Calculated properties

Sr4TeO3 (space group Pm-3m, #221) was studied in rSCAN (remark: doubtful: it includes the strain energy of another functional's geometry), where its energy of mixing ΔE_mix (reference states: SrO and SrTe, both in space group Fm-3m) equals 631.1 meV per atom.